First-principles data

formula & space group & system & functional & remark & result \\
\hline
monoclinic zirconia & P2$_1$/c, monoclinic & Si$_{\mathrm{Zr}}$-Hf$_{\mathrm{Zr}}$ pair, charge 0, C1 symmetry, local vibrational mode: the 3rd highest of 3 & r²SCAN & its lab check passed, but had no case like this; the structure may be metastable in r2SCAN; may lie within the host's longitudinal optical band & Δω$_{harm}$ (²⁸Si→³⁰Si at defect Si) -9.6 cm-1 \\
dissociation of adsorbed Si$_3$H$_8$ into adsorbed SiH$_3$SiH$_2$ and SiH$_3$ on the Co/Si-terminated CoSi(100) surface bearing 8.5 Cl atoms per nm² & - & 1.17 nm² surface supercell & rev-vdW-DF2 & not checked against measurements; the surface itself rearranges; it may split as it lands; the layer rearranges into a higher form than its reference, and a lower one may exist & energy of reaction with all species adsorbed separately 0.76 eV \\
alpha-cristobalite SiO$_2$ (101) surface, single silanol coverage 4.9 /nm² & - & reaction O-Co(iPr-amd)* + H2 → O-CoH* + HiPr-amd (co-reactant's ligand exchange; following O-H* + Co(iPr-amd)2 → O-Co(iPr-amd)* + HiPr-amd; the grafted Co is bonded to one O and one OH of the surface; iPr-amd = N,N'-diisopropylacetamidinato), surface cell area 1.63 nm² & r2SCAN+rVV10 & the reference surface isn't in its lowest form; the reference surface relaxed to a lower form & transition-state interatomic distance of the H–N bond made in the reaction 1.42 Å; transition-state interatomic distance of the Co–H bond made in the reaction 1.71 Å; R(H-H) in the transition-state geometry, bond broken 0.98 Å; transition-state interatomic distance of the Co–N bond broken in the reaction, smaller of two values 2.00 Å; R(Co-N) in the transition-state geometry, longer of the two bonds broken 2.39 Å; lower bound on the magnitude of the imaginary frequency at the transition state 906 cm-1 \\
Ba-substituted Pbca ZrO$_2$ (antipolar orthorhombic), Ba/(all cations) = 6.25%, compensating O vacancy site fraction = 3.12% & - & epitaxially strained to the (111) plane of the polar phase at +2% biaxial strain, in its own lowest-energy orientation, single Zr$_{30}$Ba$_2$O$_{62}$ SQS & PBEsol & not checked against measurements; the polar phase is strongly distorted & energy above the polar Pca2_1 film -1.5 meV per formula unit \\
hafnium oxide & Pca2$_1$, orthorhombic & H$_{\mathrm{i}}$-Si$_{\mathrm{Hf}}$ pair, charge 0, spin 1/2, about C1 symmetry, nucleus: Hf with 7 O at 2.09 to 2.28 Å, 3.29 Å from the atom with the most spin & r2SCAN on HSE06 geometries & this charge is never the stable one; the electron may be partly the host's own; the isotropic part lacks core polarization & isotropic hyperfine coupling constant of ¹⁷⁷Hf 7.30 MHz; ¹⁷⁷Hf anisotropic hyperfine parameter b (A∥ = a + 2b) 0.62 MHz \\
otherwise H-covered Si(110) & - & gain peak (mostly the Si-H stretch of SiH bonded to three Si) in the infrared difference spectrum (after less before, reacting groups only, field normal to the surface, 20 cm-1 line width) of the step PH3(g) → PH2* + H* (at two bonded surface atoms (bare Si and bare Si)), 1.3 nm² cell & r2SCAN+rVV10 & not checked against measurements; the product may have lower forms & increase in infrared intensity per cell (equivalent single line of the same height) 15 km/mol \\
Al(CH$_3$)$_3$(a) → Al(CH$_3$)$_2$(a) + CH$_3$(a) on Al-terminated RuAl(100) with 6.5 adsorbed CH$_3$ per nm² & - & 1.07 nm² surface supercell & rev-vdW-DF2 & this method puts whole depositions too far uphill; the layer rearranges into a higher form than its reference, and a lower one may exist; an adsorbed state may be short-lived & energy of reaction with all species adsorbed separately 0.57 eV \\
a-In–Ga–Zn–O with cation ratio In:Ga:Zn = 4:1:1 & - & In atom (bonded to 6 O; to 5 O without the defect; 3.92 Å from the defect) at an O vacancy holding one H (charge -1; as H on metal; the missing O was bonded to 4 In; nearest metals In at 1.9 Å, In at 1.9 Å, In at 2.2 Å, In at 2.7 Å and In at 3.9 Å) & HSE06 on r2SCAN geometries & such values missed their lab check, which had only other elements; a learned potential made the glass; it may ionize in a larger cell; metals trap two of the electrons, and in HSE06 such forms are almost never as stable as charge +1 & ¹¹⁵In quadrupolar coupling constant C_Q -205 MHz \\
InAlP2 & P-4m2 & Rh on In's site & HSE06 & - & ZPL position for hole capture by a center of charge -1 1.18 eV; reorganisation energy λ for hole capture by a centre of charge -1 0.19 eV; mean phonon energy ħω for hole capture at q = -1 35 meV; lower bound on the HR factor for hole capture at charge -1 5.4; ΔE$_b$ (classical, nonradiative hole capture, q = -1) 1.27 eV; peak photon energy emitted if hole capture by the -1 charge state is radiative 0.99 eV \\
O2 adsorbed on GaAs(100)-(2×2), ending in As-S pairs & - & coverage 0.78 per nm², reacted: split into 2 × O (on As and Ga), 1 O-O bond opened & r2SCAN+rVV10 & not checked against measurements; other products may be lower & E$_{ads}$ for reactive adsorption from the gas phase (negative if exothermic) -3.56 eV \\
rhodium & Fm$\bar{3}$m, cubic & C-H interstitial pair, supercell of 108 sites, d(C–H) = 2.77 Å, 2 host neighbors in common, CN(C–Rh) = 6, CN(H–Rh) = 6 & r²SCAN & not checked against measurements & binding energy (positive for attraction) -0.021 eV \\
zinc-blende boron phosphide & F$\bar{4}$3m, cubic & Ti$_{\mathrm{i}}$ center, defect charge +1, spin moment 3 μ$_B$, concentration 1·10²⁰ cm⁻³, neglecting scattering by free electrons and holes & r2SCAN + T-matrix and Boltzmann transport & this method missed its lab check on dopants that give free carriers; leaves out scattering by the defect's spin or reorientation & lattice contribution to thermal conductivity at room temperature including boundary scattering with L$_b$ = 20 nm 23.0 W m⁻¹ K⁻¹; lattice contribution to thermal conductivity at room temperature including boundary scattering with L$_b$ = 100 nm 48.1 W m⁻¹ K⁻¹; lattice contribution to thermal conductivity at room temperature including boundary scattering with L$_b$ = 1000 nm 94.5 W m⁻¹ K⁻¹ \\
pristine Al(111) & - & ordered monolayer of the thiol C11H22S (R-SH → RS* + ½ H2, R = undec-10-enyl), 3.63 molecules/nm², 1 per cell & optB88-vdW on rev-vdW-DF2 geometries & not checked against measurements; noisy by about 0.05 eV & Φ$_{bare}$ 4.23 eV \\
Ge(100)(2×1) with 0.5 ML OH and 0.5 ML H paired on each dimer, with OH confined to one side of the row & - & surface Ge atom (bonded to O and 2 Ge, and to O of the adsorbate; 1.6 Å below the adsorbate-free surface's top heavy atom) beside reacted RuO4 (turned into HO4Ru (with H from the slab, on Ge)), surface coverage 0.78 nm⁻² & r2SCAN ΔSCF on r2SCAN+rVV10 geometries & its lab check passed, but had no case like this; a 3p hole stands in for the 3d one; other products may be lower & binding energy E$_b$ of the germanium 3d5/2 level with respect to the vacuum level of the surface without adsorbates (calibrated to one measured line) 34.87 eV; Ge 3d5/2 CLS relative to the substrate component 1.02 eV; initial-state contribution to the substrate-referenced germanium 3d5/2 binding-energy shift 0.51 eV; final-state component of the Ge 3d5/2 CLS (referenced to the substrate line) 0.51 eV \\
InGaZnO$_4$ (amorphous) & - & In atom (bonded to 5 O; to 6 O without the defect; 2.05 Å from the defect) at an O vacancy holding one H (charge -1; as H on metal; the missing O was bonded to 3 In and 1 Zn; nearest metals In at 2.1 Å, In at 2.1 Å, In at 2.4 Å, Zn at 2.4 Å and Zn at 3.0 Å) & HSE06 on r2SCAN geometries & such values missed their lab check, which had only other elements; a learned potential made the glass; it may ionize in a larger cell; metals trap two of the electrons, and in HSE06 such forms are almost never as stable as charge +1 & ¹¹⁵In quadrupolar coupling constant C_Q 186 MHz \\
an O vacancy in amorphous In-Ga-Zn oxide (In:Ga:Zn = 1:4:1) & - & 174-atom sample no. 5 & HISS + transition-state theory with r2SCAN prefactors & a learned potential made the glass; not checked against measurements & log10 of the effective defect diffusivity in cm²/s at 100 °C, Fermi level at the conduction band minimum, including trapping at charge 0 -35.9; log10 of the effective defect diffusivity in cm²/s at 200 °C, Fermi level at the conduction band minimum, including trapping at charge 0 -28.3; log10 of the effective defect diffusivity in cm²/s at 300 °C, Fermi level at the conduction band minimum, including trapping at charge 0 -23.4; log10 of the effective defect diffusivity in cm²/s at 400 °C, Fermi level at the conduction band minimum, including trapping at charge 0 -19.9 \\
H elimination from adsorbed Rh(CH$_2$CHCH$_2$)(CO)$_2$ to adsorbed Rh(CH$_2$CHCH)(CO)$_2$ on Si-terminated RhSi(011) (MnP-type, lattice axes b < a < c) carrying 7.6 I/nm² & - & 1.58 nm² surface supercell & optB88-vdW//rev-vdW-DF2 & the same calculation in rev-vdW-DF2 missed its lab check on clean surfaces' barriers; the layer rearranges into a higher form than its reference, and a lower one may exist; only an estimate, as no saddle converged; it binds differently on the clean surface & change in transition-state energy from the clean surface, with both energies relative to the gas 3.71 eV \\
gas-phase silylation Pt(MeCp)(CH3)3 + Si2Cl6 → Pt(SiCl3)(MeCp)(CH3)2 + SiCl3CH3 & - & - & ωB97X-D3(BJ) & - & internuclear separation of the reacting Pt–C bond in the first reactant 2.05 Å; BO_Mayer(Pt–C) of the reacting bond in reactant 1 0.95; atomic charge of Pt in the first reactant from Hirshfeld population analysis 0.49 e; interatomic distance of the second reactant's Si–Si bond involved in the reaction 2.31 Å; MBO of the reacting Si–Si bond in reactant 2 0.90; Hirshfeld partial charge on Si at the reaction site of the second reactant 0.24 e \\
aqueous-phase H$_2$PO$_4$⁻-induced Zn–O cleavage of Zn(OH)(H$_2$O)$_2$–OZn(OH)(H$_2$O)$_2$ (a cluster representing an oxide of In, Ga, Zn or Sn, such as IGZO or ITO) & - & 1 M etchant, 3 more waters treated explicitly, bond from the metal to the incoming group forms first & PBE0-D3(BJ)/SMD//B3LYP-D4 & this method missed its lab check; includes the metal's uptake of water; the metal may hold too few waters; forms with a further bridge, which can be much lower, were left out & second-intermediate free energy referenced to the free reactants (bond not yet broken, entering group other than water bonded to the metal, 25 °C) -27.5 kJ/mol; Gibbs free energy of TS3 (Zn-O bond cleavage) relative to the separated reactants at 25 °C -24.3 kJ/mol; ΔG$_{PC}$ relative to isolated reactants (T = 25 °C) -35.4 kJ/mol \\
Hf at the hcp Ru Σ7 (21$\bar{3}$0)[0001] symmetric tilt GB & - & solute on the Ru site 0.8 Å away from the interface plane, boundary area of 0.61 nm² per solute atom & r²SCAN & this method missed its lab check & energy of the segregated solute minus that of the solute on a substitutional site in bulk Ru -0.81 eV \\
unfunctionalized (0001) face of hexagonal La$_2$O$_3$ & - & Mo atom (in F5Mo; bonded to 5 F, and to O of the surface) of reacted MoF6 (split into F5MoO (with O from the slab, on La) and F (on La)), surface coverage 0.83 nm⁻² & r2SCAN on r2SCAN+rVV10 geometries & other products may be lower; a little less sure, as it converged slowly & Bader charge of Mo with the core hole (hole charge included) 2.62 e; ΔN$_{Bader}$ of the adsorbate (core-hole state minus ground state, overestimates charge transfer) 1.14 \\
silicon-rich hydrogenated amorphous silicon nitride (SiN:H) with 13% H (modelled as Si52N56H16) & - & reaction Si-Si + H2 → Si-H + H-Si of one molecule with one Si-Si bond, at one 2.26 Å bond picked for a low transition state, with the attacked Si bonded to 3 N and 1 Si, and the leaving Si to 3 N and 1 Si at angles of 96°, 109° and 122° to the bond & rev-vdW-DF2 on r2SCAN+rVV10 geometries & the same calculation in r2SCAN+rVV10 missed its lab check on reaction energies; the glass is a bond-switching model & ΔE$_{rxn}$ (vs. free molecule + empty glass, negative = favourable) -0.07 eV \\
intermediate in the gas-phase formation of Zr(C$_2$H$_5$)$_2$Cl$_2$ and Zn(C$_2$H$_5$)Cl from Zr(C$_2$H$_5$)Cl$_3$ and Zn(C$_2$H$_5$)$_2$ via ligand exchange & - & singlet, containing both reactant and product bonds, off the reaction pathway & ωB97X-D3(BJ) & - & r_Zr–Cl (bond cleaved in the reaction) 2.54 Å; Mayer bond order of the Zr–Cl bond broken in the reaction 0.70; r_Zn–C (bond cleaved in the reaction) 2.29 Å; Mayer bond order of the Zn–C bond broken in the reaction 0.37; r(Zr–C) for the bond made in the reaction 2.29 Å; MBO(Zr–C) for the bond formed during the reaction 0.66 \\
tungsten disilicide & I4/mmm, tetragonal & one C atom captured by the W monovacancy & r2SCAN+rVV10 on rescaled r2SCAN geometries & not checked against measurements & log10 of the vacancy concentration per host atom required to trap 50% of the C at 100 °C -27.1; log10 of the vacancy concentration per host atom required to trap 50% of the C at 400 °C -14.9; log10 of the vacancy concentration per host atom required to trap 50% of the C at 800 °C -9.3 \\
iridium & Fm$\bar{3}$m, cubic & brittle cleavage along a (111) sheet of Zr solutes occupying Ir lattice sites, zirconium sheet concentration 3.91/nm², equivalent to 1 in every 4 primitive planar cells, neutral supercell, split at an interlayer distance of 2.22 Å & r²SCAN & - & unrelaxed E$_{sep}$ (opening δ = 0.25 Å) 0.512 J/m²; unrelaxed E$_{sep}$ (opening δ = 0.45 Å) 1.272 J/m²; unrelaxed E$_{sep}$ (opening δ = 0.65 Å) 2.055 J/m²; unrelaxed E$_{sep}$ (opening δ = 0.9 Å) 2.908 J/m²; unrelaxed E$_{sep}$ (opening δ = 1.4 Å) 4.053 J/m²; unrelaxed E$_{sep}$ (opening δ = 2.2 Å) 4.805 J/m² \\
OH⁻ attack on the Si–N bond of Si(SiH$_3$)$_2$(NH$_2$)–NHSiH$_3$ (SiRN cluster model) in water & - & microsolvated by 3 extra waters, 1 mol/L etchant, associative route & ωB97M-V/C-PCM//B3LYP-D4 & this method missed its lab check & Gibbs energy ΔG at 25 °C of the third intermediate (an adduct) referenced to infinitely separated reactants 11.5 kJ/mol; free energy ΔG of the fourth reaction intermediate referenced to infinitely separated reactants (adduct, 25 °C) 40.6 kJ/mol; Gibbs energy of the fifth transition state relative to the separated reactants (2 Si-N bonds break and H transfer, 25 °C) 41.8 kJ/mol; ΔG$_{PC}$ relative to isolated reactants (T = 25 °C) -24.6 kJ/mol \\
4H-silicon carbide & - & C$_{\mathrm{i}}$-Mg$_{\mathrm{Si}}$ pair, Si k-site, spin moment 1 μB at q = +1, 0 μB at q = 0, not the ground-state structure at q = 0 but a metastable one & r2SCAN + one-dimensional multiphonon theory with HSE06 coupling & it has rearranged away from the named sites; from an extrapolated curve; such values missed their lab check badly, and real capture can be far faster & direct multiphonon hole capture cross-section at room temperature, charge state 0 2.7e-15 cm² \\
perovskite SrZrO$_3$ with 1 V_Sr + 1 V_O per 8 f.u. & - & most favorable arrangement found, cell and ions relaxed, space group Pm, pseudo-cubic axes with a ≤ b ≤ c, monodomain fixed-strain response at 0 K & PBEsol & not checked against measurements; the cell is polar, so this may be a frozen ferroelectric's response & ε$_r$ along c between E = −1 and +1 MV/cm 33.6; field-induced polarization at 1 MV/cm along the c axis 2.89 μC/cm2; stored energy density at 1 MV/cm along the c axis 1.44 J/cm³ \\
hexacoordinate site on the (100) face of ScF$_3$ & - & reaction Sc* + 3 F* + NH3(g) → Sc vacancy + ScF3(NH3)(g) at a top Sc atom (originally bonded to 6 F), surface unit cell of 1.62 nm² & rev-vdW-DF2//r2SCAN+rVV10 & not checked against measurements; includes a rearrangement of the surface; the vacancy's form may be peculiar to r2SCAN+rVV10 & ΔE$_{overall}$ per atom removed 2.92 eV \\
Al3Hf & I4/mmm & free-standing 1.99 nm thick (001) film, D022 structure, 9 atomic layers, both faces Al-terminated, 300 K, current along [010], by projection on atomic spheres & r²SCAN & - & G$_{layer}$/G$_{total}$ (ballistic, layer 1 from the top, Al) 7.2 %; G$_{layer}$/G$_{total}$ (ballistic, layer 2 from the top, Al/Hf) 19.1 %; G$_{layer}$/G$_{total}$ (ballistic, layer 3 from the top, Al) 3.3 %; G$_{layer}$/G$_{total}$ (ballistic, layer 4 from the top, Al/Hf) 18.6 %; G$_{layer}$/G$_{total}$ (ballistic, layer 5 from the top, Al) 3.6 % \\
CaF2 & Fm-3m & La on Ca's site, net spin 1 μB at charge 0 and 0 μB at charge -1, in a metastable form at charge -1 & HSE06 & such values missed their lab check & Franck–Condon energy E$_{FC}$ in final charge state 0, from the ground-state geometry of initial charge state -1 1.36 eV; S (q = 0, from the q = -1 geometry) 32; 1D effective phonon energy ħΩ, charge 0, 0/-1 CCD 36 meV; 1D effective phonon energy ħΩ, charge -1, 0/-1 CCD 36 meV; FWHM at 0 K of the luminescence from hole capture by a centre of charge -1 0.60 eV \\
Janus 2H MoSSe monolayer (no substrate) with substitutional Ti_Mo & - & - & HSE06 & a charge is only barely stable; such values missed their lab check & (0/+) CTL above the VBM 0.03 eV; (0/+) CTL below the CBM 2.07 eV; (+1/0) transition level referenced to vacuum -6.04 eV \\